DFT results

According to B2GP-PLYP-D3(BJ)//ωB97X-D3(BJ), the removal of one chlorine atom from an isolated WHCl molecule to leave WH (remark: not checked against measurements) has a bond dissociation energy at 0 K of 4.44 eV.
According to RPBE on r2SCAN geometries, W-site vacancy in a-Ta40W35Si25 (averaged over the different sites) (remark: not checked against measurements; a learned potential made the glass; only 2 sites gave a value; sites were chosen for an easy hop of the host's atom) has a barrier for a nearby tungsten atom to jump into the vacant site of 1.42 eV.
At the HSE06 on r2SCAN+rVV10 geometries level, a free-standing θ-Al2O3(-201) slab (C2/m) with 6 cation layers (indices based on a 11.8 × 2.9 × 5.6 Å unit cell, bare surfaces) (remark: not checked against measurements) shows a surface formation energy (mean of both faces) of 1.25 J m⁻², an energy relative to the bulk α (corundum, R-3c) phase of 313.0 meV per cation, an energy of the crystal that it was cut from relative to the bulk α (corundum, R-3c) phase of 44.9 meV per cation and an absolute value of the vacuum-level discontinuity across the film of 0.00 eV.
According to RPBE//rev-vdW-DF2, SiCl3CH2CHCH2* → CH2CHCH2* + SiCl3* on Si-terminated PtSi(011) (lattice parameters b < a < c) (remark: a lower path, on which other bonds change too, may exist) has an activation energy (Ea) relative to the adsorbed reactant state of 1.65 eV and a saddle-point energy with respect to the gaseous reactant of 0.91 eV.
According to rev-vdW-DF2, WC-type MoC has a nearest-neighbour C-C distance of 2.822 Å, a nearest C–Mo separation of 2.193 Å and a nearest-neighbour Mo-Mo distance of 2.822 Å.
At the ωB97X-D3(BJ) level, the gas-phase reaction SiCl(CH3)3 + Si(OSiH3)3 → Si(CH3)3 + SiCl(OSiH3)3 (second reactant: a molecular model of an E′ centre, which is a threefold Si with an unpaired electron; surface modeled: silica) shows a newly formed Si–Cl bond distance in product 2 of 2.06 Å, a Si-Cl Mayer BO (bond formed, product 2) of 1.12 and a Hirshfeld (stockholder) charge on the reaction-centre Si of the second product of 0.57 e.
According to PBE0-D3(BJ)/SMD//B3LYP-D4, the aqueous cleavage of the Sn-O bond of Sn(OH)3-OGa(OH)2(H2O) (a cluster model of an oxide of In, Ga, Zn or Sn, such as IGZO or ITO) by H3PO4 (3 additional explicit water molecules, 1 M etchant, pathway in which the metal first binds the incoming group) (remark: this method missed its lab check; the change with temperature is unreliable; rough, as its top isn't a saddle; the metal has fewer neighbors than in many solids, so may react far more easily than its film; the metal may hold too few waters; ωB97M-V's barriers on metals are below measured ones; forms with a further bridge, which can be much lower, were left out) has a log10 of the Eyring rate constant per bond (s⁻¹) at 80 °C and 1 M etchant of 5.6 and a log10 of the Eyring rate constant per bond (s⁻¹) at 160 °C and 1 M etchant of 7.0.
At the r2SCAN+rVV10 level, H2S on β-Si3N4(0001) with surface coverages of 6.0 OH/nm² and 6.0 NH/nm² (molecular adsorbate, areal density 0.67 nm⁻²) (remark: the surface is metastable, as it has a lower form) shows a surface preparation energy (distortion to the adsorption geometry) of 0.11 eV, a ΔE_def of the adsorbate of 0.00 eV, an E_int between the deformed adsorbate and surface of -0.44 eV, a nonlocal dispersion component of E_ads of -0.12 eV, a ΔZPE_ads of 0.06 eV and a highest adsorbate harmonic frequency of 2662 1/cm.